Formula	Case	Functional	Remark	in-plane normal stress of the equally strained bulk along the 2.90 Å lattice vector (positive in tension) [GPa]	Bulk in-plane stress normal to the 2.90 Å cell axis at the film's strain (negative if compressive) [GPa]	Magnitude of the in-plane shear component of the bulk stress tensor at the same strain (x along the 2.90 Å cell vector) [GPa]	Surface stress along the 2.90 Å cell edge (tensile positive) [N/m]	Surface stress τ transverse to the 2.90 Å unit-cell edge (τ > 0 tensile) [N/m]	Absolute off-diagonal component of the surface stress tensor, with one axis along the 2.90 Å cell edge [N/m]
(110) slab in vacuum with 10 cation layers cleaved from bulk rock-salt MgO (space group Fm-3m)	at -2% biaxial strain, bare	r2SCAN+rVV10	not checked against measurements	-9.33	-8.59	0.00	-4.30	7.51	0.00